formula	symmetry	theory	result
AlO6RuSr2	#225	r2SCAN with spin–orbit coupling	orbital moments (spins along c, Ru) -0.019 μB; orbital moments (spins along a, Ru) -0.017 μB
MnCu4In	P63mc	r2SCAN with spin–orbit coupling	orbital moments (spins along c, Mn) 0.009 μB; orbital moments (spins along a, Mn) 0.009 μB
At2V	#164	r2SCAN with spin–orbit coupling	orbital moments (spins along [0.50 1 −0.72], At) 0.013 μB; orbital moments (spins along a, At) 0.011 μB
Fe3MgMn3P4	#187	r2SCAN with spin–orbit coupling	orbital moments (spins along c, Mn) 0.022 μB; orbital moments (spins along c, Fe) 0.015 μB; orbital moments (spins along a, Mn) 0.016 μB; orbital moments (spins along a, Fe) 0.023 μB
BaFe2O14P4	#2	r2SCAN with spin–orbit coupling	orbital moments (spins along [−0.02 1 0.37], Fe) 0.013 μB; orbital moments (spins along [−0.03 −0.48 1], Fe) 0.013 μB
F15FeZr3	#167	r2SCAN with spin–orbit coupling	orbital moments (spins along c, Fe) 0.011 μB; orbital moments (spins along a, Fe) 0.011 μB
FePt2	#139	r2SCAN with spin–orbit coupling	orbital moments (spins along c, Fe) 0.055 μB; orbital moments (spins along c, Pt) 0.066 μB; orbital moments (spins along a, Fe) 0.058 μB; orbital moments (spins along a, Pt) 0.071 μB
CuPd9V2	#123	r2SCAN with spin–orbit coupling	orbital moments (spins along c, V) 0.007 μB; orbital moments (spins along a, V) 0.013 μB
GdVO4	I41/a	r2SCAN with spin–orbit coupling	orbital moments (spins along c, Gd) 0.014 μB; orbital moments (spins along a, Gd) 0.013 μB
MnPS3	P-31m	r2SCAN with spin–orbit coupling	orbital moments (spins along c, Mn) 0.004 μB; orbital moments (spins along [1 −1 0], Mn) 0.006 μB
CrNi2	Cmcm	r2SCAN with spin–orbit coupling	orbital moments (spins along [1 −0.56 0], Cr) 0.005 μB; orbital moments (spins along [1 0.06 0], Cr) 0.009 μB
Y2MnCuC	P4/mmm	r2SCAN with spin–orbit coupling	orbital moments (spins along c, Mn) 0.003 μB; orbital moments (spins along a, Mn) 0.004 μB
C10H14B2Cl4MnN2O4	P-1	r2SCAN with spin–orbit coupling	orbital moments (spins along [1 −0.78 −0.06], Mn) 0.005 μB; orbital moments (spins along [1 0.02 0.69], Mn) 0.004 μB
GeMnZr	#189	r2SCAN with spin–orbit coupling	orbital moments (spins along c, Zr) -0.017 μB; orbital moments (spins along c, Mn) 0.013 μB; orbital moments (spins along a, Zr) -0.018 μB; orbital moments (spins along a, Mn) 0.012 μB
CaLi3MnN3	#148	r2SCAN with spin–orbit coupling	orbital moments (spins along c, Mn) -0.008 μB; orbital moments (spins along a, Mn) -0.008 μB
Fe3GaRh4	#123	r2SCAN with spin–orbit coupling	orbital moments (spins along c, Rh) 0.047 μB; orbital moments (spins along a, Rh) 0.047 μB
FeInTi2	#123	r2SCAN with spin–orbit coupling	orbital moments (spins along c, Ti) -0.020 μB; orbital moments (spins along c, Fe) 0.031 μB; orbital moments (spins along a, Ti) -0.019 μB; orbital moments (spins along a, Fe) 0.037 μB
Hf2FePdCu2Al2	P-4m2	r2SCAN with spin–orbit coupling	orbital moments (spins along c, Fe) 0.044 μB; orbital moments (spins along [110], Fe) 0.043 μB
FeO8V3Zn2	#166	r2SCAN with spin–orbit coupling	orbital moments (spins along c, Fe) 0.027 μB; orbital moments (spins along a, Fe) 0.018 μB
MgTi2CrIr2Al2	P-4m2	r2SCAN with spin–orbit coupling	orbital moments (spins along b, Cr) 0.037 μB; orbital moments (spins along c, Cr) 0.035 μB
Ba2MnS4	#139	r2SCAN with spin–orbit coupling	orbital moments (spins along c, Mn) 0.007 μB; orbital moments (spins along a, Mn) 0.002 μB
BCo2RuZr	#123	r2SCAN with spin–orbit coupling	orbital moments (spins along c, Co) 0.020 μB; orbital moments (spins along c, B) -0.003 μB; orbital moments (spins along a, B) 0.001 μB
CHfMn2Si	#63	r2SCAN with spin–orbit coupling	orbital moments (spins along c, Hf) 0.011 μB; orbital moments (spins along c, Mn) 0.023 μB; orbital moments (spins along a, Mn) 0.024 μB
Al2Mn2V3	#166	r2SCAN with spin–orbit coupling	orbital moments (spins along c, Mn) 0.009 μB; orbital moments (spins along a, Mn) 0.014 μB